DFT results

clean TiN (100) facet, reaction WF6 → WF5* + F*, 1.16 nm² supercell
functional: RPBE//r2SCAN+rVV10
remark: not checked against measurements; the path was followed in a higher electronic state
reaction energy (from the separated reactants to the adsorbed products): -2.70 eV

the reaction RuH2* + H* → RuH* + H2* on Al-terminated RuAl(100)
functional: rev-vdW-DF2
remark: this method puts whole depositions too far uphill
reaction energy (each species adsorbed separately): 1.15 eV

pair of neutral Sc and La atoms in vacuum, most stable electronic state found
functional: scalar-relativistic r2SCAN
highest occupied orbital energy (0.7 Å apart): -3.42 eV
highest occupied orbital energy (0.8 Å apart): -4.14 eV
highest occupied orbital energy (0.9 Å apart): -3.92 eV
highest occupied orbital energy (1 Å apart): -3.58 eV
highest occupied orbital energy (1.1 Å apart): -3.07 eV
highest occupied orbital energy (1.2 Å apart): -2.75 eV

SiO2(101) (α-cristobalite, single SiOH: 4.9 nm⁻²), surface O atom (bonded to Si, and to Si of the adsorbate; 0.4 Å below the adsorbate-free surface's top heavy atom) beside the adsorbed product of the step O-Si(nPr)Cl2* + H2O → O-Si(nPr)Cl(OH)* + HCl (earlier: Si(nPr)Cl3 binds at O-H and loses Cl as HCl), 0.61 nm⁻² coverage
functional: HSE06 ΔSCF on r2SCAN+rVV10 geometries
remark: its lab check passed, but had no case like this; the product may have lower forms
core-level O 1s binding energy (from the vacuum level of the adsorbate-free surface, calibrated to one measured line): 537.79 eV
core-level O 1s binding-energy shift (relative to the substrate's own line): -0.16 eV

reaction Ta(HN(CH3)2)(N(CH3)2)3(NH)* → Ta(N(CH3)2)3(NH)* + HN(CH3)2* on N-terminated ε-TaN(10-11)
functional: rev-vdW-DF2
remark: this method puts whole depositions too far uphill
reaction energy (each species adsorbed separately): -2.26 eV

adsorbed SiCl3I on the Ru/Si-terminated (110) surface of CsCl-type RuSi
functional: optB88-vdW//rev-vdW-DF2
remark: the same calculation in rev-vdW-DF2 missed its lab check on binding energies
harmonic free energy of adsorption at 10 Pa (200 °C): 0.50 eV
harmonic free energy of adsorption at 10 Pa (300 °C): 0.75 eV
harmonic free energy of adsorption at 10 Pa (400 °C): 1.00 eV

SiO2 on strained Si0.75Ge0.25(110), lattice-matched in-plane to Si, Si dangling bond (backed by three Si, a centre of the Pb family) near the interface, 0.9 Å into the Si0.75Ge0.25 from interface 1, total charge 0, reaction: Si• + H2 → Si-H + H
functional: LC-ωPBE + transition-state theory with a kT/h prefactor
remark: one path at one site in one model; the released atom ends up bonded, not free; the products have a lower arrangement; the same calculation in HSE06 missed its lab check
log10 of the zero-point-corrected reverse rate per second (at 125 °C): 1.2
log10 of the zero-point-corrected reverse rate per second (at 400 °C): 6.2

aluminum (Al) [Fm-3m], molybdenum on the aluminum sublattice at the γus configuration for (111) slip by 1/6[11-2]
functional: RPBE on r2SCAN geometries
remark: not checked against measurements; the reference site may not be converged
segregation energy (on the site nearest the fault plane, negative if bound): 0.186 eV
segregation energy (on the lowest site near the fault, negative if bound): -0.016 eV

non-crystalline In–Ga–Zn oxide with [In]:[Ga]:[Zn] = 1:3:6, Zn atom (bonded to 4 O; 3.80 Å from the defect) at interstitial H (charge -1; as H on metal; nearest metals Ga at 1.6 Å, Zn at 2.0 Å, Zn at 2.1 Å, Zn at 3.2 Å and Zn at 3.3 Å)
functional: LAK on r2SCAN geometries
remark: such values missed their lab check; a learned potential made the glass; usually not the lowest form at this charge
quadrupole coupling C_Q of ⁶⁷Zn: 16.8 MHz

beta-silicon nitride, tantalum at an interstitial site, lowest formation energy configuration for each q
functional: HSE06
remark: the supercell may bias an open shell's anisotropy; not checked against measurements
slope of the formation energy with tensile biaxial strain in the (001) plane (charge +2, Fermi level at the valence band top): -120 meV/%
slope of the formation energy with tensile strain under uniaxial stress along [100] (charge +2, Fermi level at the valence band top): -34 meV/%

MeCN adsorbed on bare Cu(111), 1.14 intact molecules per nm²
functional: r2SCAN+rVV10
shortest bond from adsorbate N to surface Cu: 1.98 Å
largest change in C-C bond length on adsorption: -0.009 Å
largest change in C-H bond length on adsorption: 0.004 Å
largest change in C-N bond length on adsorption: 0.003 Å

N atom adsorbed on Rh(111) at a Cl precoverage of 7.0 nm⁻², surface cell area 1.01 nm²
functional: rev-vdW-DF2
net Bader charge on the adsorbate: -0.62 e
work function change on adsorption: 0.14 eV
highest harmonic wavenumber of the adsorbate: 550 cm-1

gas-phase reaction AlCl2(OMe) → AlCl(OMe) + Cl
functional: a collision-limit estimate on ωB97M(2)//PBE0-D3(BJ)
remark: not checked against measurements
log10 of an upper bound on the high-pressure rate constant in s⁻¹ (200 °C): -36.6
log10 of an upper bound on the high-pressure rate constant in s⁻¹ (300 °C): -27.3
log10 of an upper bound on the high-pressure rate constant in s⁻¹ (400 °C): -20.7

Ru(0001) with a quarter monolayer of atomic oxygen adsorbed at hcp hollows in a (2×2) arrangement, C atom (bonded to 3 H and S) of intact adsorbed MeSH, 0.99 nm⁻² coverage
functional: r2SCAN+rVV10
bond length C-H: 1.09 Å
bond length C-S: 1.82 Å
height above the adsorbate-free surface's top heavy atom: 2.2 Å

conversion of [Co(H2O)6]²⁺ to dissolved [Co(C4H5NO4)(H2O)3] in water with uptake of one C4H5NO4²⁻ and loss of 3 H2O, ligand, in any protonation state: iminodiacetate
functional: r2SCAN-D4/SMD//B3LYP-D4 with no outer waters
remark: the same calculation in ωB97M-V/SMD missed its lab check; the method's mean absolute error on like measurements is 8.8 log units
log10 of the binding constant at 25 °C: 21.2

clean molybdenum (110) surface, reaction Mo(CO)6 → Mo(CO)5* + CO* at a full inhibitor layer of hexafluoroacetylacetone (enol) (bound by Hhfac → C5HO2F6* + ½ H2; 2.6 per nm²), 1.54 nm² supercell
functional: r2SCAN+rVV10
remark: not checked against measurements; the inhibitors move aside, over an unknown barrier; the top may be a constrained point on the way into the layer
transition-state energy (relative to the separated reactants): 2.91 eV
shift of the transition-state energy by the inhibitor (inhibited less uninhibited surface, each at its best site): 8.22 eV